Calculated properties

At the rev-vdW-DF2 level, Co1 Ga1 Ru1 V1 [P4mm] (remark: doubtful: it includes the strain energy of another functional's geometry) shows a formation energy of -0.30 eV per atom.